Within HSE, the Cd-Ga compound Cd3Ga2 (P-3m1) is found to have a volume of 23 Å³/atom.